compound; space group; system; theory; remark; result
Re2Se3Te; P3m1; -; PBE; -; "density of states within about 0.2 eV of the Fermi energy 0.797 states/eV per atom; near-EF spin polarization 16.68 %; max. atomic spin moment ms 0.329 μ_B"
rhombohedral CdCoO2; R-3m, no. 166; +3.6% isotropic strain within the (0001) plane; PBEsol; doubtful: the average over energy may be far from the value at the Fermi level itself, and can even change the other way; density of states within about 0.2 eV of the Fermi energy 1.131 states/eV per atom
orthorhombic MoTe2; Pnnm, no. 58; -; WC; doubtful; density of states within about 0.2 eV of the Fermi energy 0.289 states/eV per atom
monoclinic NbMoAs4; Cm, no. 8; uniaxial [010] strain of +2.4%; WC; -; density of states within about 0.2 eV of the Fermi energy 0.494 states/eV per atom
hexagonal Cr2PGe; P-6m2, no. 187; -; PBE; -; "density of states within about 0.2 eV of the Fermi energy 0.663 states/eV per atom; mean magnitude of the group velocity on the Fermi surface 2.337 10⁵ m/s"
orthorhombic NiCu; Pmmn, no. 59; -; PBEsol; -; "density of states within about 0.2 eV of the Fermi energy 0.974 states/eV per atom; mean magnitude of the group velocity on the Fermi surface 2.312 10⁵ m/s; near-EF spin polarization -46.71 %; max. atomic spin moment ms 0.314 μ_B"
rhombohedral Fe4Co3; R3, no. 146; 2.5 GPa; PBE; -; "density of states within about 0.2 eV of the Fermi energy 1.017 states/eV per atom; near-EF spin polarization -55.95 %; max. atomic spin moment ms 2.529 μ_B"
CoRu; P4/mmm; -; PBEsol; -; "density of states within about 0.2 eV of the Fermi energy 1.392 states/eV per atom; mean magnitude of the group velocity on the Fermi surface 4.022 10⁵ m/s; near-EF spin polarization 14.53 %; modulus of rigidity (Hill average) 177.3 GPa; VRH-averaged elastic modulus E 444.6 GPa; elastic modulus C11 533.6 GPa"
hexagonal TaWCo6; P-6m2, no. 187; uniaxial [0001] strain of -2%; LDA; -; density of states within about 0.2 eV of the Fermi energy 0.925 states/eV per atom
trigonal ReWS2Se2; P3m1, no. 156; 1.5 GPa; WC; -; density of states within about 0.2 eV of the Fermi energy 0.451 states/eV per atom
orthorhombic HfWNb2Si4; Pmmm, no. 47; 20 GPa; PBEsol; -; density of states within about 0.2 eV of the Fermi energy 0.471 states/eV per atom
rhombohedral TiNbC2; R-3m, no. 166; -; LAK; -; density of states within about 0.2 eV of the Fermi energy 0.277 states/eV per atom
MgRuO3; R-3; -; PBE; -; "density of states within about 0.2 eV of the Fermi energy 0.369 states/eV per atom; near-EF spin polarization -94.24 %; max. atomic spin moment ms 1.514 μ_B"
cubic Ni3Pt; Pm-3m, no. 221; constrained to the Ni3Fe lattice; PBE; -; "density of states within about 0.2 eV of the Fermi energy 1.513 states/eV per atom; near-EF spin polarization -55.09 %; max. atomic spin moment ms 0.578 μ_B"
tetragonal PbAlAsSe; P4/mmm, no. 123; -; r2SCAN; -; "density of states within about 0.2 eV of the Fermi energy 0.212 states/eV per atom; mean magnitude of the group velocity on the Fermi surface 10.72 10⁵ m/s"
Ni2GeSi; Pmc21; +1% biaxial strain in the (010) plane; PBE; -; "density of states within about 0.2 eV of the Fermi energy 0.270 states/eV per atom; strain energy 2.008 meV/atom; average in-plane stress (σxx + σyy)/2 (tensile > 0) 2.519 GPa"
In4C2Sn; R3m; -; LDA; -; density of states within about 0.2 eV of the Fermi energy 0.299 states/eV per atom
trigonal AuInTe2; P3m1, no. 156; -; PBE; -; density of states within about 0.2 eV of the Fermi energy 0.236 states/eV per atom
tetragonal SnCdS2; P4/mmm, no. 123; -; PBEsol; -; density of states within about 0.2 eV of the Fermi energy 0.189 states/eV per atom
Pd; Fm-3m; -; rSCAN; -; "density of states within about 0.2 eV of the Fermi energy 2.077 states/eV per atom; mean magnitude of the group velocity on the Fermi surface 2.919 10⁵ m/s"
tetragonal TaZr2P3; I4/mmm, no. 139; -; PBEsol; -; "density of states within about 0.2 eV of the Fermi energy 0.519 states/eV per atom; modulus of rigidity (Hill average) 85.52 GPa; VRH-averaged elastic modulus E 218.1 GPa; elastic modulus C11 272.6 GPa; elastic modulus C12 172.8 GPa; elastic modulus C13 39.04 GPa"
cubic Nb; Fm-3m, no. 225; -; PBEsol; -; "density of states within about 0.2 eV of the Fermi energy 1.462 states/eV per atom; mean magnitude of the group velocity on the Fermi surface 5.264 10⁵ m/s"
tetragonal VW2Ge3Si3; I4mm, no. 107; -; optB88-vdW; -; density of states within about 0.2 eV of the Fermi energy 0.320 states/eV per atom
monoclinic HfPtS2Te2; Pm, no. 6; -1% isotropic strain within the (001) plane; rev-vdW-DF2; -; "density of states within about 0.2 eV of the Fermi energy 0.215 states/eV per atom; strain energy 1.479 meV/atom; average in-plane stress (σxx + σyy)/2 (tensile > 0) -0.875 GPa"
PtAgCu4; Pm; -; PBEsol; -; density of states within about 0.2 eV of the Fermi energy 0.295 states/eV per atom
monoclinic B2NAs; C2/m, no. 12; -2% isotropic strain within the (001) plane; r2SCAN; doubtful; density of states within about 0.2 eV of the Fermi energy 0.110 states/eV per atom
VSnSe4; -; isolated sheet; PBE; -; density of states within about 0.2 eV of the Fermi energy 0.370 states/eV per atom
trigonal Sn2CGe; P3m1, no. 156; -; rev-vdW-DF2; -; density of states within about 0.2 eV of the Fermi energy 0.382 states/eV per atom
TaTi3Si4; Pmmm; -; LDA; -; density of states within about 0.2 eV of the Fermi energy 0.577 states/eV per atom
trigonal SnReTe4; P3m1, no. 156; -; rev-vdW-DF2; -; density of states within about 0.2 eV of the Fermi energy 0.878 states/eV per atom
trigonal TiS2; P-3m1, no. 164; under biaxial strain of +3% in the (0001) plane, other dimensions fixed; PBE+D3(BJ); doubtful; density of states within about 0.2 eV of the Fermi energy 0.137 states/eV per atom
Ti2CN; Pmm2; -; WC; -; "density of states within about 0.2 eV of the Fermi energy 0.766 states/eV per atom; mean magnitude of the group velocity on the Fermi surface 2.262 10⁵ m/s"